Calculated properties

Crystal  Space group  System  Method  Remark  Result  experiment
Na₂HgSiTe₄  I4̄2m, tetragonal  -  r2SCAN+rVV10  -  bulk modulus B0 26 GPa  -
intermetallic SrMg₄Sn₂  P4₂/mnm, tetragonal  -  r2SCAN meta-GGA  -  average energy of a set of vacancies 1.13 eV  -
calcium bismuth telluride Ca₃Bi₂Te₆  R3̄m, rhombohedral  -  r2SCAN meta-GGA  -  computed minimum direct energy gap 1.32 eV  -
intermetallic Co₇Ni₃(115) slab  Amm2, orthorhombic  -  r2SCAN meta-GGA  -  H₂O adsorption energy (r2SCAN) -0.41 eV; NH₃ adsorption energy (r2SCAN) -0.73 eV; r²SCAN relative adsorption energy ΔΔE_ads(H₂O − NH₃) 0.32 eV  -
intermetallic MgPd₈Zn₂  C2/m, monoclinic  -  r2SCAN meta-GGA  -  volume 14.7 Å^3/atom  -
K2Mo2O7  P-1  -  HSE06 hybrid DFT  -  computed E_gap 4.87 eV  -
intermetallic Cu₄Zn₃Ga₂  P4/mmm, tetragonal  -  r2SCAN+rVV10  -  bulk modulus B0 124 GPa  -
hafnium titanium silicide Hf₂Ti₃Si₄  P2₁/c, monoclinic  Cl in an interstitial position  r2SCAN meta-GGA  -  binding energy Eb of one inserted Cl atom -2.78 eV; lattice volume expansion due to a single chlorine interstitial 21.9 Å3; Δμ_tot of the cell upon incorporation of a single Cl atom 0.00 Bohr magnetons  -
Ca₂GeO₄  Pnma, orthorhombic  -  r2SCAN+U  -  bulk modulus B0 93 GPa  -
calcium magnesium fluoride CaMgF₄  C2/c, monoclinic  -  r2SCAN meta-GGA  -  elongation of the equilibrium crystal habit 1.255; flatness of the equilibrium crystal shape 1.02; fraction of the Wulff shape covered by the predominant {hkl} family 46 %; average surface energy γ_avg of the Wulff particle 0.61 J/m^2; formation energy of a 5 nm nanoparticle -3.941 eV/atom; particle sphericity from the Wulff construction 0.89  -
intermetallic MgRh₃  Imm2, orthorhombic  -  DFT (PBEsol)  -  shear modulus G 98 GPa; Young modulus 255 GPa  -
scandium titanium nitride Sc₄TiN₅  I4/m, tetragonal  -  r2SCAN meta-GGA  -  average surface energy γ_avg of the Wulff particle 1.367 J/m^2; flatness of the equilibrium crystal shape 1.03; elongation of the equilibrium crystal habit 1; particle sphericity from the Wulff construction 0.81; formation energy of a 5 nm nanoparticle -1.994 eV/atom  -
intermetallic Gd₂LuNi₉  R3̄m, rhombohedral  -  r2SCAN meta-GGA  -  bulk modulus B0 143 GPa  -
intermetallic GdNi₅  P6/mmm, hexagonal  -  r2SCAN meta-GGA  -  bulk modulus B0 163 GPa  -
MgSiTeO₆(0001) slab  P3̄1c, trigonal  -  r2SCAN meta-GGA  may be polar  surface energy 2.54 J/m^2  -
intermetallic SrHg₂(0001) slab  P6/mmm, hexagonal  -  r2SCAN+rVV10  -  electron work function 3.61 eV  -
Be2SnGeP4  I-4  -  r2SCAN meta-GGA  -  volume 18.7 Å^3/atom  -
Th₅C₄F  C2/m, monoclinic  -  r2SCAN meta-GGA  -  volume 19.1 Å^3/atom  -
Sr₂MnSi₂O₇ melilite  -  -  r2SCAN meta-GGA  -  elongation of the equilibrium crystal habit 1; flatness of the equilibrium crystal shape 1.31; fraction of the Wulff shape covered by the predominant {hkl} family 39 %; average surface energy γ_avg of the Wulff particle 1.05 J/m^2; formation energy of a 5 nm nanoparticle -2.934 eV/atom; particle sphericity from the Wulff construction 0.95  -
HfZr2O  C2/c  (001) surface  DFT-LDA  -  surface energy 2.10 J/m^2  -
Tb2Ir3Ga  R-3m  (01-12) surface  RPA, on RPBE's structures  -  ΔE_ads of CO at the RPA level -2.45 eV  -
TeO2  P212121  -  HSE06 hybrid DFT  -  computed E_gap 4.26 eV  TeO2 (α, P41212): optical gap = 3.75 eV
intermetallic Sc₂OsPt(110) slab  Fm3̄m, cubic  -  r2SCAN meta-GGA  -  surface energy 2.03 J/m^2  -
K2ZrTe3  P21/m  -  r2SCAN meta-GGA  -  ΔHf -1.23 eV/atom  -